In the lab, NbP (β-NbP) shows a density of 6.48 g/cm³. NbP (P-6m2) was studied in r2SCAN+rVV10, where its density equals 6.46 g/cm³, its cohesive energy equals 6.27 eV/atom and its states at Fermi level equals 0.185 per eV per atom.
Ca3MoO6 (R-3) was studied in r2SCAN, where its density equals 3.76 g/cm³, its energy above competing phases equals -1 meV/atom and its cohesive energy equals 5.83 eV/atom.
Rh2HfSi (Cmcm) was studied in r2SCAN, where its density equals 11.34 g/cm³, its energy above competing phases equals 21 meV/atom, its cohesive energy equals 6.52 eV/atom and its states at Fermi level equals 0.52 per eV per atom.
Within r2SCAN, La4Ag3Ga (Pmm2) is found to have a density of 6.91 g/cm³, an energy above competing phases of 34 meV/atom, a cohesive energy of 3.74 eV/atom and a states at Fermi level of 0.97 per eV per atom.
As measured, CaO (Fm-3m) has a density of 3.35 g/cm³ (theoretical (fully dense)) and a cohesive energy of 1062.1 kJ/mol (atomization enthalpy from thermochemical formation enthalpies). CaO (no spin) was studied in r2SCAN, where its density equals 3.39 g/cm³ and its cohesive energy equals 5.68 eV/atom.
Within r2SCAN+rVV10, Rb2USi4O12 (P-1) is found to have a density of 4.10 g/cm³, an energy above competing phases of -19 meV/atom and a cohesive energy of 6.24 eV/atom.
MnFe2Ga3 (Cmmm) (no spin) was studied in r2SCAN, where its density equals 8.83 g/cm³, its cohesive energy equals 3.23 eV/atom and its states at Fermi level equals 1.458 per eV per atom.
Within r2SCAN, HfZr2N2 (P-3m1) is found to have a density of 9.05 g/cm³, an energy above competing phases of 72 meV/atom, a cohesive energy of 7.01 eV/atom and a states at Fermi level of 0.47 per eV per atom.
KAgTeS3 (P21/c) was studied in r2SCAN+rVV10, where its density equals 3.96 g/cm³, its energy above competing phases equals -10 meV/atom and its cohesive energy equals 3.13 eV/atom.
Within r2SCAN, Bi2InO4F (P2/m) is found to have a density of 8.59 g/cm³, an energy above competing phases of 46 meV/atom and a cohesive energy of 4.06 eV/atom.
Zr5ZnSb2 (I4/mcm) was studied in r2SCAN, where its density equals 7.43 g/cm³, its energy above competing phases equals -2 meV/atom, its cohesive energy equals 5.05 eV/atom and its states at Fermi level equals 0.60 per eV per atom.
Within r2SCAN, MnBe16Sn7Ge8As32 (P-4) is found to have a density of 4.99 g/cm³, an energy above competing phases of 28 meV/atom, a cohesive energy of 3.50 eV/atom and a states at Fermi level of 0.05 per eV per atom.